Compound, Space group, Method, Volumetric mass density [g/cm³], ⟨d_NN⟩ [Å], Lattice constant a [Å], c-axis lattice parameter [Å], Mean distance d_avg of the 6 nearest atoms from the Mg site [Å]
MgPtO3, P6322, HSE, 7.765, 2.046, 5.003, 5.276, 2.189